Formula & Symmetry & Case & Method & Remark & Result \\
\hline
zinc blende gallium arsenide & - & gallium-site titanium (TiGa), charge 0, spin 1/2, about D2d symmetry, nucleus: Ga with 4 As at 2.45 to 2.46 Å, 4.01 Å from the atom with the most spin, mean of 4 alike & r2SCAN on HSE06 geometries & - & net spin on the atom (in its Voronoi cell) -0.002 electrons \\
amorphous In-Zn-O with In:Zn = 1:2 & - & O atom (bonded to 4 In; 3.79 Å from the defect) at interstitial H (charge +1; as a hydroxyl; nearest metals Zn at 2.2 Å, In at 2.5 Å, In at 2.7 Å, Zn at 2.8 Å and Zn at 2.9 Å) & r2SCAN & not checked against measurements; a learned potential made the glass; without the cell's charged background, about 0.2 eV higher per unit of positive charge; with the core hole its sign may differ & initial-state O 1s binding-energy shift (relative to its element's mean in the defect-free film) 0.54 eV; initial-state O 1s binding-energy shift (relative to the same atom without the defect) 0.35 eV \\
titanium carbide & #225 & carbon-site germanium (GeC), chemical-potential range limited by precipitation of the pure elements or by vacancies forming spontaneously, without other compounds as competing phases & optB86b-vdW on r2SCAN geometries & not checked against measurements & solution energy (Ti-rich, Ge from bulk Ge) 2.63 eV; solution energy (C-rich, Ge from bulk Ge) 3.49 eV \\
zircon-type ZrSiO4 & - & vacant oxygen site adjacent to oxygen-site fluorine (VO–FO), charge 0, spin 1/2, about Cs symmetry, nucleus: Si with 2 O at 1.68 Å, with the most spin & r2SCAN on HSE06 geometries & this charge is never the stable one & net spin on the atom (in its Voronoi cell) 0.342 electrons \\
the reaction SiI* + H* → HI* + Si* on Si-terminated TaSi2(10-12) precovered with 7.9 Si per nm² & - & 1.53 nm² cell & optB88-vdW//rev-vdW-DF2 & the same calculation in rev-vdW-DF2 missed its lab check on clean surfaces' barriers; the clean surface's value is doubtful; the top lies below the separated reactants or products & energy of the transition state less that on the clean surface, both relative to the gas -0.21 eV \\
polar Pca2_1 Hf0.5Zr0.5O2(001) slab between the Ti faces of two TiN(111) electrodes shorted together & - & 8 cation planes thick, ordered alloy, rock-salt TiN strained to fit the film, abrupt single-domain model, polarization counted from cubic fluorite, with 1/2 O removed and 1/2 F added for each outermost cation at its top interface, at the top electrode & PBEsol on r2SCAN+rVV10 geometries & the same calculation in r2SCAN+rVV10 missed its lab check; includes any change in the interface's bonding & change in the electron barrier on polarization switching (pointing away from the electrode minus toward it) 0.12 eV \\
CO/Si(111)-(2×2) adatom/rest-atom reconstruction (bare) & - & coverage 0.65 per nm², reacted: its C on 2 Si, inserted into a surface bond, and in the surface 1 Si-Si bond opened & rev-vdW-DF2//r2SCAN+rVV10 & the same calculation in r2SCAN+rVV10 missed its lab check; other products may be lower & reactive adsorption energy from the gas (negative if exothermic) -0.66 eV \\
F at a subsurface interstitial site of W(100) & - & 1.2 F/nm², most stable site at depth ≤ 2.15 Å & RPBE on rescaled rev-vdW-DF2 geometries & the same calculation in rev-vdW-DF2 missed its lab check on pure metals & absorption energy (F taken from gaseous HF minus ½ H2, negative if exothermic) 5.19 eV; energy relative to F on the surface 6.80 eV \\
alpha-gallium nitride & - & iron in an interstitial position (Fe_i), q = +3, S = 5/2, without phonon–carrier scattering, n_def = 1×10²⁰ cm⁻³ & HSE06 (partly with r2SCAN force constants) + T-matrix and Boltzmann transport & the same calculation in r2SCAN missed its lab check on dopants that give free carriers; the defect's scattering is probably a little low; leaves out scattering by the defect's spin or reorientation & mean phonon-defect scattering rate (1 THz) 0.11 ns⁻¹; mean phonon-defect scattering rate (1.5 THz) 0.70 ns⁻¹; mean phonon-defect scattering rate (2 THz) 3.3 ns⁻¹; mean phonon-defect scattering rate (3 THz) 83 ns⁻¹; mean phonon-defect scattering rate (4 THz) 140 ns⁻¹; mean phonon-defect scattering rate (6 THz) 130 ns⁻¹ \\
Ir/Al(111) (single adatom, 3% biaxial tensile strain) & - & - & r2SCAN+rVV10 & this method missed its lab check on metal adatoms; the adatom is metastable, as it's lower once it enters or rearranges the surface; it's partly embedded in the top layer & adsorption energy from the free atom (negative if bound) -7.325 eV \\
α-cristobalite SiO2(101) surface with 4.9 NH2 groups per nm² & - & etch step (*O)Si(OH)3 + H2O(g) → *OH + Si(OH)4(g) (H2O breaking the last Si-O back bond; once the site has reacted with 2 H2O), A_cell = 1.63 nm² & r2SCAN+rVV10 & the surface is metastable, as it has a lower form & Si-O distance at the transition state (a bond that the reaction forms) 1.83 Å; O-H distance at the transition state (a bond that the reaction forms) 1.09 Å; O-H distance at the transition state (a bond that the reaction breaks) 1.37 Å; Si-O distance at the transition state (a bond that the reaction breaks) 1.90 Å; lower bound on the transition state's imaginary frequency 518 cm-1 \\
HfF4(100) & - & reaction Hf* + 4 F* + 4 iPrOH(g) → Hf vacancy + Hf(OiPr)4(g) + 4 HF(g) at a top Hf atom (originally bonded to 6 F), 1.52 nm² cell & ωB97M-V//r2SCAN+rVV10 & r2SCAN+rVV10 missed its lab check on which materials etch & overall reaction energy per atom removed 5.32 eV \\
oxygen vacancy near the interface between Al2O3 and As-terminated In0.5Ga0.5As(001) & - & 1.8 Å into the amorphous Al2O3 from interface 1, the upper As-terminated (001) face of In0.5Ga0.5As against Al2O3, total charge 0, reaction: the O vacancy + H2 → 2 H on its cations & HISS + transition-state theory with a kT/h prefactor & one path at one site in one model; an end point may not be fully relaxed; not checked against measurements & log10 of the zero-point-corrected reverse rate per second (at 125 °C) -10.8; log10 of the zero-point-corrected reverse rate per second (at 400 °C) -0.9 \\
amorphous In-Ga-O with In:Ga = 2:1 & - & Ga atom (bonded to 5 O; 3.88 Å from the defect) at an O vacancy holding one H (charge +1; as H on metal; the missing O was bonded to 4 In; nearest metals In at 2.0 Å, In at 2.3 Å, In at 2.4 Å, In at 2.5 Å and In at 3.3 Å) & LAK on r2SCAN geometries & such values missed their lab check; a learned potential made the glass; includes a lasting rearrangement of the glass & quadrupole coupling C_Q of ⁷¹Ga -9.5 MHz \\
diamond (carbon) & - & substitutional molybdenum dopant (MoC), spin-1/2 center with net charge -1 and nearly D_2d geometry & PBEsol on HSE06 geometries & - & net spin on all the C atoms 0.33 electrons; net spin on all the Mo atoms 0.67 electrons \\
β-Si3N4(0001) with 6.0 NH2 and 6.0 NH per nm² & - & Si atom (in Cl5H5HfN3Si2; bonded to 2 N, 2 Cl and Si) of the adsorbed product of the step Hf-N-H* + Si2Cl6 → Hf-N-Si(SiCl3)Cl2* + HCl (earlier: HfCl4 binds at N-H and loses Cl as HCl, then NH3 replaces the grafted group's Cl with NH2, releasing HCl (three times); SiCl3 = trichlorosilyl), coverage 0.67 per nm² & r2SCAN on r2SCAN+rVV10 geometries & the product may have lower forms & Bader charge of Si (ground state) 2.66 e; Bader charge of Si (with the core hole, counting its charge) 1.71 e; adsorbate's gain of Bader electrons with the core hole (which overstates the charge transfer) 0.15 \\